Within B3LYP, Sn₃ZnO₄ (Pmm2, no. 25) (Pmm2 ordered phase, 35% dissimilar pairs) is found to have a computed band gap of 1.74 eV.
antiperovskite Fe₃AlC was studied in LAK, where its computed band gap equals 0.00 eV.
Within PBE0, ordered Mg₀.₅Zn₀.₅O (P3m1, no. 156) (+3% strain along the [11-20] axis, no transverse cell relaxation) is found to have a computed band gap of 4.08 eV. In the lab, Mg0.5Zn0.5O (alloy) shows a band gap of 4.5 eV (film).
Within DFT-LDA, ZrNi2 (Fd-3m) (at 6 GPa) is found to have a computed band gap of 0.00 eV.
Within PBE0@PBE, RbLaF₄ (R-3m, no. 166) ((0001) biaxial strain, ε∥ = +1.6%, ε⊥ = 0) is found to have a computed band gap of 9.62 eV.
monoclinic InSe (C2/m) was studied in PBEsol+D3, where its computed band gap equals 0.58 eV. When InSe (phase not stated) is measured, the band gap is 1.2 eV.
Within AM05, ZrSe₂ (Fm-3m, no. 225) is found to have a computed band gap of 0.00 eV. When ZrSe2 (1T, P-3m1) is measured, the band gap is 1.1 eV.
Within HSE03, Bi₂OSCl₂ (P-4m2, no. 115) (constrained to the Bi₂OSBr₂ lattice) is found to have a computed band gap of 1.86 eV.
La₂YScO₆ (Amm2, no. 38) (10 GPa) was studied in hybrid DFT (HSE06), where its computed band gap equals 4.94 eV.
B₂NP (R3m, no. 160) ((0001) biaxial strain, ε∥ = +1.5%, ε⊥ = 0) was studied in HSE06@PBE, where its computed band gap equals 1.36 eV.
Within DFT (r2SCAN), ordered ZrVW₀.₅Mo₀.₅ (C2/m, no. 12) is found to have a computed band gap of 0.00 eV.
Sn4SiGe5 (Imm2) (+1.5% biaxial strain in the (001) plane) was studied in DFT-LDA, where its computed band gap equals 0.00 eV.